DFT results

Task: estimate the PET-MAD-S 1.6 (machine-learned potential) result for SrPtZnAs2 [I-4m2, tetragonal].
Answer: elastic stiffness coefficient c44 7.14 GPa, VRH Poisson's ratio 0.401, speed of sound (longitudinal, polycrystalline) 3.067 km s⁻¹, S-wave velocity of the polycrystalline material 1.249 km s⁻¹ and Debye characteristic temperature from elastic data 153.1 K

Task: estimate the PET-MAD-S 1.6 (machine-learned potential) result for CsMg4N2As [P4/mmm, tetragonal].
Answer: elastic stiffness coefficient c44 7.34 GPa and VRH Poisson's ratio 0.238

Q: What does PET-OMat-S (machine-learned potential) give for MgCoGe [P4/nmm, tetragonal]?
A: The elastic stiffness coefficient c44 is 35.74 GPa, the VRH Poisson's ratio is 0.285, the speed of sound (longitudinal, polycrystalline) is 5.191 km s⁻¹, the S-wave velocity of the polycrystalline material is 2.846 km s⁻¹ and the Debye characteristic temperature from elastic data is 377.8 K.

Q: What does PET-OMAD-S (machine-learned potential) give for CaAu4Pt2 [I4/mmm, tetragonal]?
A: The elastic stiffness coefficient c44 is 31.32 GPa, the VRH Poisson's ratio is 0.376, the speed of sound (longitudinal, polycrystalline) is 3.602 km s⁻¹, the S-wave velocity of the polycrystalline material is 1.605 km s⁻¹ and the Debye characteristic temperature from elastic data is 205.4 K.

Q: What does HSE06 give for MgSc2Fe [P4/mmm] (remark: doubtful: differences from other cells or methods may come from unequal k-meshes, smearings or other settings)?
A: The elastic stiffness coefficient c44 is 73.49 GPa.

Task: estimate the MACE-MPA-0 (machine-learned potential) result for MnCo5P [P4/mmm, tetragonal].
Answer: elastic stiffness coefficient c44 113.3 GPa, VRH Poisson's ratio 0.267, speed of sound (longitudinal, polycrystalline) 6.102 km s⁻¹, S-wave velocity of the polycrystalline material 3.442 km s⁻¹ and Debye characteristic temperature from elastic data 510.2 K

Task: estimate the PET-MAD-S 1.6 (machine-learned potential) result for ZnHfN2 [I4_1/amd, tetragonal].
Answer: elastic stiffness coefficient c44 122.5 GPa, VRH Poisson's ratio 0.259, speed of sound (longitudinal, polycrystalline) 5.648 km s⁻¹, S-wave velocity of the polycrystalline material 3.219 km s⁻¹ and Debye characteristic temperature from elastic data 475.6 K

Task: estimate the MACE-MPA-0 (machine-learned potential) result for La2MnAlO6 [P4/mmm, tetragonal].
Answer: elastic stiffness coefficient c44 100.4 GPa, VRH Poisson's ratio 0.356, speed of sound (longitudinal, polycrystalline) 6.233 km s⁻¹, S-wave velocity of the polycrystalline material 2.947 km s⁻¹ and Debye characteristic temperature from elastic data 435.0 K

Task: estimate the PET-OMat-S (machine-learned potential) result for SrMn2Te3 [P-3m1] (remark: not the ground state).
Answer: elastic stiffness coefficient c44 23.12 GPa, VRH Poisson's ratio 0.280, speed of sound (longitudinal, polycrystalline) 3.518 km s⁻¹, S-wave velocity of the polycrystalline material 1.945 km s⁻¹ and Debye characteristic temperature from elastic data 210.7 K

Q: What does r²SCAN give for SrGa2As2 [P6_3/mmc, hexagonal]?
A: The elastic stiffness coefficient c44 is 42.34 GPa, the VRH Poisson's ratio is 0.217, the speed of sound (longitudinal, polycrystalline) is 4.668 km s⁻¹, the S-wave velocity of the polycrystalline material is 2.806 km s⁻¹ and the Debye characteristic temperature from elastic data is 318.4 K.

Task: estimate the SG4 result for Mg3Hg3Se5Te [P3m1, trigonal].
Answer: elastic stiffness coefficient c44 11.41 GPa, VRH Poisson's ratio 0.373, speed of sound (longitudinal, polycrystalline) 3.306 km s⁻¹, S-wave velocity of the polycrystalline material 1.487 km s⁻¹ and Debye characteristic temperature from elastic data 163.6 K

Task: estimate the PET-OMat-S (machine-learned potential) result for Hf4ScGaN2 [P-6m2, hexagonal].
Answer: elastic stiffness coefficient c44 63.57 GPa, VRH Poisson's ratio 0.263, speed of sound (longitudinal, polycrystalline) 4.617 km s⁻¹, S-wave velocity of the polycrystalline material 2.620 km s⁻¹ and Debye characteristic temperature from elastic data 339.4 K

Q: What does SevenNet-0 (machine-learned potential) give for Ti2NiAl2 [R3m, rhombohedral]?
A: The elastic stiffness coefficient c44 is 16.82 GPa, the VRH Poisson's ratio is 0.455, the speed of sound (longitudinal, polycrystalline) is 5.312 km s⁻¹, the S-wave velocity of the polycrystalline material is 1.526 km s⁻¹ and the Debye characteristic temperature from elastic data is 208.6 K.

Q: What does GGA-PBEsol give for LiTiIrSn [F-43m, cubic]?
A: The elastic stiffness coefficient c44 is 101.6 GPa, the VRH Poisson's ratio is 0.298, the speed of sound (longitudinal, polycrystalline) is 5.060 km s⁻¹, the S-wave velocity of the polycrystalline material is 2.713 km s⁻¹ and the Debye characteristic temperature from elastic data is 364.4 K.

Task: estimate the SevenNet-l3i5 (machine-learned potential) result for Ta2V3N5 [P-6m2, hexagonal].
Answer: elastic stiffness coefficient c44 10.08 GPa and VRH Poisson's ratio 0.416

Task: estimate the SevenNet-0 (machine-learned potential) result for LiMgAsO4 [I-4].
Answer: elastic stiffness coefficient c44 31.13 GPa, VRH Poisson's ratio 0.311, speed of sound (longitudinal, polycrystalline) 5.205 km s⁻¹, S-wave velocity of the polycrystalline material 2.728 km s⁻¹ and Debye characteristic temperature from elastic data 379.3 K

Q: What does EAM (force field) give for Fe4Ni3 [I4/mmm, tetragonal] (remark: doubtful: it relaxed to a cell whose proportions differ from the given one's by over 8%)?
A: The elastic stiffness coefficient c44 is 106.1 GPa and the VRH Poisson's ratio is 0.345.

Task: estimate the EAM (force field) result for MgTaPt6 [P4/mmm, tetragonal].
Answer: elastic stiffness coefficient c44 50.46 GPa, VRH Poisson's ratio 0.423, speed of sound (longitudinal, polycrystalline) 3.501 km s⁻¹, S-wave velocity of the polycrystalline material 1.277 km s⁻¹ and Debye characteristic temperature from elastic data 172.1 K

Task: estimate the SevenNet-0 (machine-learned potential) result for CeFe2Al3 [P6/mmm, hexagonal] (remark: not the ground state).
Answer: elastic stiffness coefficient c44 66.87 GPa, VRH Poisson's ratio 0.302, speed of sound (longitudinal, polycrystalline) 5.329 km s⁻¹, S-wave velocity of the polycrystalline material 2.836 km s⁻¹ and Debye characteristic temperature from elastic data 371.9 K

Task: estimate the PET-OMat-S (machine-learned potential) result for SrAg2GeSi [I4mm, tetragonal].
Answer: elastic stiffness coefficient c44 41.69 GPa, VRH Poisson's ratio 0.264, speed of sound (longitudinal, polycrystalline) 4.172 km s⁻¹, S-wave velocity of the polycrystalline material 2.362 km s⁻¹ and Debye characteristic temperature from elastic data 282.3 K

Q: What does r²SCAN give for Mn6CN2 [P-31m, trigonal] (remark: doubtful)?
A: The elastic stiffness coefficient c44 is 111.8 GPa, the m_L (most magnetic element) is 0.013 Bohr magnetons, the VRH Poisson's ratio is 0.256, the speed of sound (longitudinal, polycrystalline) is 6.815 km s⁻¹, the S-wave velocity of the polycrystalline material is 3.903 km s⁻¹ and the Debye characteristic temperature from elastic data is 597.8 K.

Task: estimate the MACE-MPA-0 (machine-learned potential) result for HgIn4Sb4Te [R3m, rhombohedral].
Answer: elastic stiffness coefficient c44 13.03 GPa, VRH Poisson's ratio 0.326, speed of sound (longitudinal, polycrystalline) 3.221 km s⁻¹, S-wave velocity of the polycrystalline material 1.637 km s⁻¹ and Debye characteristic temperature from elastic data 164.9 K

Q: What does PET-MAD-S 1.6 (machine-learned potential) give for LaLu2Co2B2O3 [I4/mmm, tetragonal]?
A: The elastic stiffness coefficient c44 is 65.22 GPa, the VRH Poisson's ratio is 0.258, the speed of sound (longitudinal, polycrystalline) is 5.181 km s⁻¹, the S-wave velocity of the polycrystalline material is 2.960 km s⁻¹ and the Debye characteristic temperature from elastic data is 424.6 K.

Q: What does PET-OMat-S+D3(BJ) (machine-learned potential) give for LiHg2AlSe4 [I-4, tetragonal]?
A: The elastic stiffness coefficient c44 is 18.98 GPa, the VRH Poisson's ratio is 0.346, the speed of sound (longitudinal, polycrystalline) is 3.228 km s⁻¹, the S-wave velocity of the polycrystalline material is 1.566 km s⁻¹ and the Debye characteristic temperature from elastic data is 177.8 K.